Computed values

formula & symmetry & system & observed & method & remark & surface energy [J/m2] \\
\hline
beta-Si3N4(0001) & - & 5.8 Å film & Si3N4 (phase not stated): mean surface energy = 1.8 J/m² (powder, clean, not oxidised) & PBEsol & - & 2.8 \\
ordered In0.2Ga0.8As(100) & Imm2 & 4.1 Å film & - & WC & doubtful: it includes the strain energy of another functional's geometry & 0.5 \\
Ge7C(010) & Cm & 5.7 Å film & - & PBE+D3 & doubtful: it includes the strain energy of another functional's geometry & 0.9 \\
ZrSnS4(110) & Imma & 7.6 Å film & - & PBE & doubtful: it includes the strain energy of another functional's geometry & 0.3 \\
α-cristobalite SiO2(001) & P43212 & 8.8 Å film & SiO2 (amorphous): mean surface energy = 0.259 J/m² (296 K, heat of solution) & PET-OMat-S (machine-learned potential) & - & 1.9 \\
RuIrCo(100) & Imm2 & 6.7 Å film & - & MACE-MPA-0 (machine-learned potential) & - & 2.6 \\
ScAlO3 & C2/m & (100) surface, 12.5 Å film & - & SevenNet-0 (machine-learned potential) & - & 0.5 \\
TaW3(010) & Cmmm & 9.0 Å film & - & rev-vdW-DF2 & doubtful: it includes the strain energy of another functional's geometry & 3.4 \\
ordered RuGe0.5Si0.5(001) & P21 & 14.3 Å film & - & PET-OMat-S (machine-learned potential) & - & 2.0 \\
CsO3Cl(100) & Pmn21 & 9.8 Å film & - & MACE-MPA-0 (machine-learned potential) & - & 0.2 \\
FeCoNi(010) & Imm2 & 3.5 Å film & - & LDA & - & 3.1 \\
Y2C electride(11-20) & R-3m & 3.6 Å film & - & PET-OMAD-S (machine-learned potential) & - & 1.0 \\
TiMo(100) & Cmmm & 11.1 Å film & - & optB86b-vdW & doubtful: it includes the strain energy of another functional's geometry & 2.8 \\
Pb5S4Se & Immm & (100) surface, 8.6 Å film & - & PET-OMAD-S (machine-learned potential) & - & 0.3 \\
NiZnAl4(100) & I422 & 9.1 Å film & - & MACE-MPA-0 (machine-learned potential) & - & 1.0 \\
Al3Ni(111) & Pm-3m & 6.7 Å film & - & PBE & - & 0.7 \\
PdNiGeSi(010) & P21/m & 3.4 Å film & - & PBEsol & - & 1.6 \\
Sr3As4 & Fdd2 & (010) surface, 8.9 Å film & - & r2SCAN & - & 0.6 \\
Y2Sc2Si3(11-20) & P-6m2 & 9.4 Å film & - & r2SCAN & doubtful: it includes the strain energy of another functional's geometry & 1.1 \\
PtSn4-type IrSn4(110) & - & 11.3 Å film & - & WC & doubtful: it includes the strain energy of another functional's geometry & 0.9 \\
body-centered tetragonal In(001) & - & 11.6 Å film & In (I4/mmm): mean surface energy = 0.63 J/m² (generally measured just below the melting point) & PBE & - & 0.4 \\
Al2BN3(100) & Cmc21 & 4.5 Å film & - & LDA & doubtful: it includes the strain energy of another functional's geometry & 3.0 \\
rock-salt PbSe & Fm-3m & (001) surface, 18.3 Å film & - & LDA & doubtful: it includes the strain energy of another functional's geometry & 0.3 \\
B2CS & R3m & (11-20) surface, 4.3 Å film & - & PBEsol & - & 1.6 \\